Computed values

According to transition-state theory on r²SCAN+rVV10, HfCl4 adsorbed on a full inhibitor layer of butylphosphonic acid (bound by BuPO3H2 + OH* → PC4H10O3* + H2O; 5.6 per nm²), less one molecule per cell, on Cu native-oxide surrogate, Cu2O(100) with 5.6 bridging OH per square nanometer (10 Pa gas pressure, 1.43 nm² cell) (remark: not checked against measurements; the adsorbed precursor has a lower state, perhaps behind a barrier; the reference layer relaxed to a lower form; with estimated vibrations) has a log10 of the equilibrium fractional coverage by the intact molecule, ignoring reactions (250 °C) of -8.6. According to transition-state theory on optB88-vdW//r²SCAN+rVV10, tricarbonyl(1,3-cyclohexadiene)ruthenium adsorbed on a full inhibitor layer of ethanol (bound by EtOH → C2H5O* + ½ H2; 5.7 per nm²), less one molecule per cell, on bare Ru(0001) (1.57 nm² cell, gas at 10 Pa) (remark: not checked against measurements; it binds more strongly between the inhibitors; with estimated vibrations) has a log10 of the equilibrium fractional coverage by the intact molecule, ignoring reactions (250 °C) of -6.5. At the transition-state theory on optB88-vdW//r²SCAN+rVV10 level, MoCl5 adsorbed on a full inhibitor layer of CF3COOH (bound by CF3COOH → C2OF3* + O* + ½ H2; 3.9 per nm²) on clean Mo(110) (10 Pa gas pressure, 1.54 nm² cell) (remark: not checked against measurements; with estimated vibrations) shows a log10 of the equilibrium fractional coverage by the intact molecule, ignoring reactions (400 °C) of -7.7. At the transition-state theory on optB88-vdW//r²SCAN+rVV10 level, diethylzinc adsorbed on bare TiN(100) (1.16 nm² cell, gas at 10 Pa) (remark: not checked against measurements) shows a log10 of the equilibrium fractional coverage by the intact molecule, ignoring reactions (250 °C) of -3.8.